## rhombohedral SnGeSeTe (R3m), (10-10) biaxial strain, ε = -1%
HSE06 hybrid DFT results
calculated lowest direct bandgap: 0.580 eV
energy relative to the unstrained structure: 1.331 meV atom⁻¹
mean in-plane stress σ∥ (positive = tensile): -0.660 GPa

## orthorhombic CdSn3Zn2O6 (Cmm2), at the lattice parameters of MgSn3Zn2O6
HSE06+D3(BJ) results
calculated lowest direct bandgap: 0.504 eV

## monoclinic ScAgSe2 (C2/m)
HSE06 hybrid DFT results
calculated lowest direct bandgap: 2.043 eV
energy per atom referenced to the P3m1 structure: -0.03 meV atom⁻¹

## monoclinic C7H5F2NO (P21), at 6 GPa
r2SCAN+D3(BJ) results
calculated lowest direct bandgap: 3.723 eV

## K2SnI6 (P21/c)
HSE03 results
calculated lowest direct bandgap: 1.508 eV

## Cd4GeSiO8 (P2/m)
DD-RSH-CAM results
calculated lowest direct bandgap: 3.251 eV

## Sn3Ge2Si7 (P3m1), +2% biaxial strain in the (11-20) plane
HSE06 hybrid DFT results
calculated lowest direct bandgap: 0.503 eV

## orthorhombic PbCdSe2 (Pmmn), at the lattice parameters of PbZnSe2
HSE06 hybrid DFT results
calculated lowest direct bandgap: 1.149 eV